| Formula | Symmetry | System | Functional | Remark | E_surf [J/m^2] |
|---|---|---|---|---|---|
| hexagonal K2Cu3Se3 | P6_3/mcm, No. 193 | (10-12) surface | r2SCAN+rVV10 | - | 0.35 |
| monoclinic GaAl3P2S3 | P2_1, No. 4 | (10-1) surface | r2SCAN | - | 0.63 |
| α-strontium cyanamide | - | (011) surface | r2SCAN | - | 0.44 |
| trigonal BeGe4Te5 | P3m1, No. 156 | (01-12) surface | r2SCAN+rVV10 | - | 0.45 |
| monoclinic Cs4Al2O4(O2) | C2/m, No. 12 | (001) surface | r2SCAN | perhaps lowered by a distortion | 0.34 |
| tetragonal NaAuGa2Te4 | I-4, No. 82 | (100) surface | r2SCAN+rVV10 | - | 0.36 |
| rhombohedral Fe8Sn | R-3, No. 148 | (5-4-13) surface | r2SCAN | - | 2.22 |
| triclinic (BF3)(CF4)2(SeF4) | P1, No. 1 | (110) surface | r2SCAN+D4 | - | 0.07 |
| tetragonal Zn3BeAl8O16 | P-4m2, No. 115 | (001) surface | r2SCAN | may be polar | 2.26 |
| tetragonal CeTh4O10 | I4/mmm, No. 139 | (103) surface | r2SCAN | - | 1.10 |
| MgSiTe3 | R-3 | (0001) surface | r2SCAN+rVV10 | - | 0.14 |
| chalcopyrite BeCN2 | I-42d | (102) surface | r2SCAN+rVV10 | - | 2.34 |